Simulation summary

We ran DFT (r2SCAN) on the rhombohedral Au2Ba3 (10-10) surface [R-3] and found that its specific surface energy is 0.4 J/m2.

We ran DFT (r2SCAN) on the (201) surface of HfTa2Si6 [C222] and found that its specific surface energy is 2.0 J/m2.

We ran DFT (r2SCAN) on the A15 W3Si (211) surface and found that its specific surface energy is 2.8 J/m2.

We ran DFT (r2SCAN) on the (0001) surface of WRu3 [P63/mmc] and found that its specific surface energy is 2.6 J/m2.